Computed values

Task: estimate the r2SCAN meta-GGA result for CrV7 in No. 139 (+3% biaxial strain in the (001) plane, other dimensions held).
Answer: calculated VBM–CBM gap 0.00 eV

Task: estimate the HSE06 hybrid DFT result for CaLi2Br4 in No. 12.
Answer: calculated VBM–CBM gap 5.76 eV

Q: What does r2SCANh give for CaBaLi2Sb2 in No. 164?
A: The calculated VBM–CBM gap is 0.99 eV.

Q: What does GGA-PBEsol give for ZnCd5MgTe7 in No. 160?
A: The calculated VBM–CBM gap is 0.77 eV.